First-principles data

[optB88-vdW] tetragonal Ag2AsPN4 [I-4, no. 82]: polycrystalline transverse sound velocity = 2.989 km/s, Debye characteristic temperature from elastic data = 431.7 K
[SevenNet-l3i5 (machine-learned potential)] RbClF2 [R-3m] (remark: doubtful: it relaxed to a cell whose proportions differ from the given one's by over 8%): polycrystalline shear modulus in the Voigt-Reuss-Hill approximation = 2.91 GPa, Hill-averaged Young's modulus = 8.04 GPa, elastic stiffness constant C11 = 28.27 GPa, elastic stiffness constant C12 = 10.15 GPa, elastic stiffness constant C13 = 9.66 GPa, elastic stiffness constant C33 = 9.07 GPa
[HSEsol] tetragonal RuRh [P4/nmm, no. 129]: density of states N(E) averaged over approximately E_F ± 0.2 eV = 0.817 states/eV per atom, average Fermi velocity = 7.047 10⁵ m/s
[LDA] tetragonal PdPtS2 [I4122, no. 98]: atomic volume = 17.9 Å³ per atom